formula & space group & case & functional & remark & result \\
\hline
Al2O3 & R-3c & cleavage through a sheet of interstitial H in the (01-12) plane, corundum-type structure, 8.2 H per nm² or 2 per primitive cell of the plane, neutral cell, cut between atomic planes 1.35 Å apart, with O outermost on both sides & r²SCAN & - & cohesive stress at a rigid separation of 0.25 Å 30.7 GPa; cohesive stress at a rigid separation of 0.39 Å 33.6 GPa; cohesive stress at a rigid separation of 0.45 Å 33.3 GPa; cohesive stress at a rigid separation of 0.65 Å 29.1 GPa; cohesive stress at a rigid separation of 0.9 Å 21.7 GPa; cohesive stress at a rigid separation of 1.4 Å 10.5 GPa \\
Cu_6/Si(100)-(2×1) with each dimer capped by one NH2 and one H, all NH2 groups lying along one side of the row & - & most stable configuration found, no reaction with the surface & rev-vdW-DF2 & the same calculation in r2SCAN+rVV10 missed its lab check; an atom lies within the surface; includes the cost of raising sunken adatoms to the surface; a larger cell may hold a lower, longer shape; rests on an intact structure that is metastable against reacting with the surface & cluster binding energy per atom vs. separated adatoms on the surface (positive = bound) 0.78 eV \\
AlN (aluminum nitride) & #186 & wurtzite, under a constant hydrostatic tensile stress of 2 GPa & r²SCAN & - & unit-cell parameter a 3.114 Å; c-axis lattice parameter 4.993 Å \\
InGaZnO4 (amorphous, low density, 4.75 g/cm³) & - & In atom (bonded to 5 O; 3.86 Å from the defect) at an O vacancy (charge +2; the missing O was bonded to 2 In and 1 Ga; nearest metals In at 1.9 Å, In at 2.5 Å, Ga at 2.7 Å, Ga at 3.4 Å and In at 3.8 Å) & LAK on r2SCAN geometries & such values missed their lab check, which had only other elements; a learned potential made the glass & quadrupole coupling constant C_Q of ¹¹⁵In -205 MHz \\
SiO2 on 4H-SiC(11-20) & - & C atom (bonded to 1 F at 1.42 Å and 3 Si at 1.85 to 1.89 Å; bonded to the added F; 0.8 Å into the 4H-SiC from the interface) at a C dangling bond (backed by three Si) with added F (charge 0; 0.2 Å into the 4H-SiC from the interface) in a stack & HSE & one small model of the interface & q_C (IAO, ground state) -0.54 e \\
α-cristobalite SiO2(101) with 4.9 single silanols per nm² & - & N atom (in CHNO; bonded to H and C, and to Si of the surface) of reacted HNCO (turned into CH2NO2 (with OH from the slab, on Si)), coverage 0.61 per nm² & PBEsol ΔSCF on r2SCAN+rVV10 geometries & not checked against measurements; other products may be lower & N 1s core-electron binding energy shift (ΔCEBE) relative to the N with bonded neighbours H and C in HNCO vapour -1.16 eV \\
monoclinic hafnia & - & Li-for-Hf substitution, -3 charge state, 1 × 10²⁰ defects per cm³, excluding scattering by free carriers, isotropic average & r2SCAN + T-matrix and Boltzmann transport & this method missed its lab check on dopants that give free carriers; the host's anharmonic force constants fit less well than usual; rough, as an atom is too loosely held to be harmonic & κ_L (300 K, defect mass perturbation only) 12.1 W m-1 K-1 \\
amorphous Ta2O5 surface bearing 4.7 OH groups per nm² & - & reaction BuSH → SBu* + H* (by S-H scission; BuSH = butanethiol), slab cell with a surface area of 1.27 nm² & r2SCAN+rVV10 & not checked against measurements; one patch of a glass that a learned potential made; the slab has a lower form & adsorbed-product state energy with respect to the isolated reactants -0.71 eV \\
Cu (copper) & #225 & isotropic in-plane tensile strain, (111) orientation, out-of-plane lattice spacing optimized & r²SCAN & not checked against measurements; approximate; only a few wavevectors were tested & true stress at the onset of the first instability (elastic) 15.6 GPa; equibiaxial engineering strain at the onset of instability 11.1 % \\
Mo(321): cyclo[C(CH2CH3)CH2CH2CH2CH2CH]* → cyclo[C(CH2CH3)CH2CH2CH2CHCH]* + H* & - & - & non-spin-polarized r2SCAN+rVV10//rev-vdW-DF2 & the same calculation in rev-vdW-DF2 missed its lab check; these minima needn't be the lowest & forward barrier height from the neighbouring reactant-side minimum to the transition state 0.204 eV; reverse barrier from the local minimum just after the transition state 0.654 eV \\
intermediate in the aqueous cleavage of the Ge-H bond of Ge(SiH3)2F-H (a cluster model of SiGe) by F⁻ & - & 3 further explicit waters, etchant at 1 mol/L, associative path; at this point: adduct & ωB97M-V/SMD//B3LYP-D4 & - & Ge-H Wiberg bond order (bond to the leaving group) 0.95; IAO partial charge of the central Ge 0.49 e; IAO partial charge of the leaving hydrogen atom -0.08 e; WBI(Ge–O, new bond) 0.52 \\
reaction Co(EtCp)* + H* → Co* + EtCpH* on Si-terminated CoSi2(111) & - & EtCpH: 1-ethylcyclopentadiene & RPBE//rev-vdW-DF2 & this method puts whole depositions too far uphill & ΔE_r (each adsorbed species calculated separately) 1.26 eV \\